DFT results

Q: What does r²SCAN give for YAl7N8 (Cm, no. 8)?
A: The aa component of the lattice thermal conductivity tensor at 300 K (BTE with r2SCAN force constants) is 39.50 W m-1 K-1, the lattice thermal conductivity along the b axis at 300 K (BTE, r2SCAN) is 42.93 W m-1 K-1, the c-axis lattice thermal conductivity at 300 K from the Boltzmann transport equation with r2SCAN is 40.90 W m-1 K-1, the phonon MFP at 50% of cumulative κL at 300 K from the Boltzmann transport equation with r2SCAN is 122.2 nm, the mean κ_lat at 300 K with no phonon–isotope scattering (r2SCAN phonon BTE) is 41.06 W m-1 K-1 and the four-phonon contribution to the total scattering rate of heat-carrying phonons at 300 K (BTE, r2SCAN) is 2.0 %.